DFT results

HISS gives Pt on the Si site in 4H-SiC (h configuration on the Si sublattice, M(q = 0) = 2 μ_B, M(q = -1) = 3 μ_B) (remark: the spin is unsure; such barriers missed their lab check, and real ones can be far lower) a classical barrier for electron capture at charge state 0 (configuration-coordinate diagram) of 1.40 eV, a Marcus electron-capture barrier, q = 0 of 1.62 eV and a nonradiative hole capture barrier in the Marcus approximation, charge state -1 before capture of 1.93 eV.
HSE06+rVV10 on r2SCAN+rVV10 geometries predicts that lone titanium atom on a free-standing one-layer 1T-PtS2 membrane with one missing S atom in the top face (remark: the same calculation in r2SCAN+rVV10 missed its lab check; a lower state that displaces an atom of the sheet isn't counted) has a binding energy at the global-minimum site with respect to the free atom, positive if bound of 5.73 eV.
HSE06 on r2SCAN+rVV10 geometries predicts that a vacuum-separated ZrO2 (010) slab containing 6 cation planes and constructed from the non-centrosymmetric orthorhombic structure (space group Pca2_1) (polar along c, peroxide formed by adding 1 O to each face of the 27 Å² cell) (remark: this method missed its lab check; the k-mesh can miss a band edge) has an ionization energy (IE) from the bulk VBM to the mean vacuum level of the two faces of 8.45 eV.
r2SCAN ΔSCF on r2SCAN+rVV10 geometries gives an S atom (in O2S; bonded to 2 O) of reacted SO2Cl2 (split into O2S (on Cu) and 2 × Cl (on Cu)) on bare Cu(111) slab (adsorbed at a surface density of 1.14 × 10¹⁴ per cm²) (remark: not checked against measurements; other products may be lower) a S 2p3/2 CLS (reference: S bonded to 2 O and 2 Cl in SO2Cl2 gas, adsorbate-free surface WF added) of -7.43 eV, an initial-state component of the S 2p3/2 chemical shift with respect to sulfur bonded to 2 oxygen and 2 chlorine atoms in gaseous SO2Cl2, after adding the work function of the surface before adsorption of -2.84 eV and a final-state (screening) part of the S 2p3/2 shift (relative to S bonded to 2 O and 2 Cl in gaseous SO2Cl2, after adding the adsorbate-free surface's work function) of -4.59 eV.
HSE06 (partly with r2SCAN force constants) + T-matrix and Boltzmann transport gives a vacancy on N's site in BN [F-43m] (charge +1, no free-carrier scattering, 1e20 defects/cm³) (remark: the same calculation in r2SCAN missed its lab check on dopants that give free carriers; the defect's scattering is probably a little low; from a small supercell, whose images affect the defect strongly; a lower structure may have been missed; this charge state may not be the stable one) a mean phonon-defect scattering rate τ⁻¹ at a frequency of 3 THz of 0.20 ns⁻¹, a mean phonon-defect scattering rate τ⁻¹ at a frequency of 4 THz of 0.68 ns⁻¹, a mean phonon-defect scattering rate τ⁻¹ at a frequency of 6 THz of 4.3 ns⁻¹, a mean phonon-defect scattering rate τ⁻¹ at a frequency of 8 THz of 21 ns⁻¹, a mean phonon-defect scattering rate τ⁻¹ at a frequency of 12 THz of 240 ns⁻¹ and a mean phonon-defect scattering rate τ⁻¹ at a frequency of 16 THz of 130 ns⁻¹.
rev-vdW-DF2//r2SCAN+rVV10 predicts that the removal of one surface atom as InBr3(g) on HBr-treated amorphous InGaZnO4 (bare before treatment, 12.0 HBr/nm² adsorbed) (surface area of 1.16 nm² per cell) (remark: not checked against measurements; a rebuilt layer, which a real surface needn't reach; an upper bound; one patch of a glass that a learned potential made) has a lowest removal energy found among the sites, with any ligands supplied by the surface of 2.03 eV.
r²SCAN gives the Σ3 (11-1)/(-1-15)[1-10] asymmetric tilt grain boundary in rock-salt HfN (remark: not checked against measurements) an EGB of 1.593 J/m2 and an interfacial excess volume per unit area of 0.81 Å.
r2SCAN+rVV10 gives pseudomorphic rhodium on a bare TiN (100) surface a pseudomorphic strain of the layer relative to its own face-centred cubic (100) plane (positive when stretched) of 11.5 % and a misfit strain εm, bcc (100) reference at equal volume per atom (tensile positive) of -0.7 %.